Calculated properties

At the B2GP-PLYP-D3(BJ)//ωB97X-D3(BJ) level, the gas-phase dissociative ionization e⁻ + Mo(NtBu)2Br2 → Mo(NtBu)2Br + Br⁺ + 2 e⁻ (remark: not checked against measurements; spin-contaminated) shows a 0 K thermochemical threshold energy of 15.73 eV.

At the r²SCAN+rVV10//rev-vdW-DF2 level, ligand loss from adsorbed Ir(cyclo[C(CHCH3)CHCHCHCH])(chd) to give Ir(chd)* and cyclo[C(CHCH3)CHCHCHCH]* on Ir(111) (chd: 1,3-cyclohexadiene) (remark: the same calculation in rev-vdW-DF2 missed its lab check) shows an E_TS − E_IS, with the adsorbed reactant as initial state of 0.59 eV.

At the optB88-vdW//rev-vdW-DF2 level, Al(N(CH3)2)2(acac)(ads) on RhAl(110) (Al/Rh termination) (acac: acetylacetonate) (remark: the same calculation in rev-vdW-DF2 missed its lab check on binding energies) shows a harmonic free energy of adsorption at 10 Pa and 200 °C of -0.53 eV, a harmonic free energy of adsorption at 10 Pa and 300 °C of -0.15 eV and a harmonic free energy of adsorption at 10 Pa and 400 °C of 0.22 eV.

At the detailed balance with unit sticking on r²SCAN+rVV10//rev-vdW-DF2 level, HCHO(ads) on Cu(111) (remark: the same calculation in rev-vdW-DF2 missed its lab check on binding energies) shows a log10(k_d/s⁻¹) for desorption at 200 °C of 10.8, a log10(k_d/s⁻¹) for desorption at 300 °C of 11.7 and a log10(k_d/s⁻¹) for desorption at 400 °C of 12.4.